## Ni₂CoSi₆(10-10) slab (P-3m1), 9.9 Å thick film
GGA-PBE results
workfunction: 4.79 eV

## VScSi₄, (110)-oriented film, ~8 Å thick, indexed on the ordered crystal's axes, outermost Sc replaced by Mg
r²SCAN results
remark: doubtful: the cells may differ in a second way, such as a distortion that only some of them made, so their differences needn't come from the stated change
workfunction: 4.38 eV

## HgPd₂Pt(010) slab (C2/m), 5.8 Å thick film
GGA-PBE results
workfunction: 4.84 eV

## CuSe(10-10) slab (P6₃/mmc), 13.4 Å thick film
GGA-PBE results
workfunction: 5.43 eV

## rock-salt TaC(110) slab, 12.6 Å thick film
GGA-PBEsol results
workfunction: 4.14 eV
measured: TaC (Fm-3m): work function 3.93 eV (298 K)

## ZrTe₂ (P-3m1), nanosheet, 5 ML
DFT-LDA results
workfunction: 5.12 eV

## WCoP(001) slab (Pnma), 13.4 Å thick film
r²SCAN results
workfunction: 4.31 eV

## Se(110) slab (Pbam), 7.2 Å thick film
GGA-PBEsol results
workfunction: 4.92 eV
measured: Se (grey, P3121): work function 5.9 eV